{"formula": "tetragonal AlP (aluminium phosphide)", "sg": "I4̄m2", "case": "substitutional Ge on the P site, (001)-oriented, in-plane biaxial strain of -0.8%, 1 of 27 sites doped", "xc": "DFT (PBE)", "unit-cell edge length a [Å]": 3.866, "length of lattice vector c [Å]": 5.593, "average distance from the impurity site to the 4 nearest atoms [Å]": 2.456, "volume change per atom [%]": 0.673}
{"formula": "BeSnP₂", "case": "thin (110)-oriented layer, approximately 10 Å thick, indexed in the ordered unit cell, with Sb on the outermost P sites", "xc": "HSE06@PBE", "E_vac − E_CBM [eV]": 3.93}